Calculated properties

InN, point defect C$_\text{N}$
functional: HSE06
remark: this charge state isn't settled
distance between C and its nearest neighbor In in the +1 charge state: 2.20 Å
off-center displacement of C (charge state +1): 0.05 Å